Calculated properties

Sr2YRuO6 (P21/c)
functional: r²SCAN
net magnetic moment μ: 0.00 μB per atom

V24Sr11RaO72 (Pm)
functional: r²SCAN
net magnetic moment μ: 0.00 μB per atom

Ta2Sc2C3 (R-3m)
functional: r²SCAN
net magnetic moment μ: 0.00 μB per atom

Ga7BiP8Se32 (I222)
functional: optB86b-vdW
net magnetic moment μ: 0.00 μB per atom

TiNi3Al2 (P-3m1)
functional: r²SCAN
net magnetic moment μ: 0.00 μB per atom

Nb4Ta4Ag7NaO24 (I4mm)
functional: HSE
net magnetic moment μ: 0.00 μB per atom

AlSb2Se2Br4 (P-1)
functional: r2SCAN+rVV10
net magnetic moment μ: 0.00 μB per atom

CdI2-type platinum(IV) oxide
functional: rev-vdW-DF2
net magnetic moment μ: 0.00 μB per atom

AgBiW2O8 (silver bismuth tungstate) (C2/m)
functional: HSE
net magnetic moment μ: 0.00 μB per atom

AlCuSiSe4 (I-4)
functional: r2SCAN+rVV10
net magnetic moment μ: 0.00 μB per atom

Ru16Bi7SbO48 (P-31m)
functional: r²SCAN
net magnetic moment μ: 0.00 μB per atom

Ga3Y4Si (Pmm2)
functional: r²SCAN
remark: the magnetic order is undecided
net magnetic moment μ: 0.15 μB per atom

Sr2GeN2 (Cmce)
functional: r²SCAN
net magnetic moment μ: 0.00 μB per atom

OsLaGe3 (I4mm)
functional: r²SCAN
net magnetic moment μ: 0.00 μB per atom

Bi8FeSb3S16Br4 (P-1)
functional: r2SCAN+rVV10
net magnetic moment μ: 0.00 μB per atom

ZnPt7S8O32 (P-1)
functional: HSE
net magnetic moment μ: 0.00 μB per atom

Cu3O4BF (P21/c)
functional: r²SCAN
net magnetic moment μ: 0.00 μB per atom

HgGe15Si16S48 (P1)
functional: r2SCAN+D4
net magnetic moment μ: 0.00 μB per atom

Sn24CdPb7Te32 (R3m)
functional: HSEsol
net magnetic moment μ: 0.00 μB per atom

WTaB (Ima2)
functional: r²SCAN
net magnetic moment μ: 0.00 μB per atom

AuLa4Br5 (C2/m)
functional: r2SCAN+rVV10
net magnetic moment μ: 0.00 μB per atom

rutile hafnium dioxide
functional: HSE
net magnetic moment μ: 0.00 μB per atom

pyrite copper disulfide
functional: r²SCAN
net magnetic moment μ: 0.00 μB per atom

Bi2Na5Rb (Immm)
functional: r2SCAN+rVV10
net magnetic moment μ: 0.00 μB per atom